lutetium scandate (11-20) surface (P6_3/mmc), 5.3 Å film / DFT (PBEsol) / electron affinity χ 2.01 eV
RhPd4Ni4 (I4/mmm) / r2SCAN+rVV10 / net magnetization 0.68 μB/atom
CsLaCdTe3 (Cmcm) / hybrid DFT (HSE06) / calculated largest E_g near the Fermi energy 2.467 eV / calculated gap between the highest occupied and lowest unoccupied levels 2.467 eV
Y3Pt2Ni, film, in (110) orientation,, about 12 Å thick ({110} on the underlying cubic axes), with Co for the outermost Pt / hybrid DFT (HSE06) / calculated energy band gap 0.00 eV
Ba5Mg (100) surface (C2/m), 13.6 Å film / DFT (PBEsol) / density of states within about 0.2 eV of the Fermi energy 1.637 states/eV per atom
Sn3Ge5Se5Te3 (Cm), neutral Se monovacancy (site 1 of 4), 32-atom cell / r2SCAN+rVV10 / average outward movement of the atoms coordinating the defect site -0.143 Å / maximum atomic displacement in the host lattice 0.807 Å
Ir2Co2NiAl5, film, in (110) orientation,, about 8 Å thick ({101} on the underlying tetragonal axes), with Pt for the outermost Al / BLYP / density of states within about 0.2 eV of the Fermi energy 0.628 states/eV per atom / electron spin polarization in an energy window around E_F -17.28 % / maximum local spin moment 1.158 μ_B
In2Ga4As3Sb3 (P31m) / DFT (r2SCAN) / cell volume per atom 27.6 Å^3/atom